Computed values

At the DFT (PBEsol) level, Zn randomly substituted for Rh in Rh (Fm-3m, no. 225) (defect-to-lattice-site ratio 12.0:100) shows a typical distance from Zn to the nearest Zn of 2.69 Å, a typical distance from Zn to the nearest Rh of 2.66 Å and a typical distance from Rh to the nearest Rh of 2.65 Å.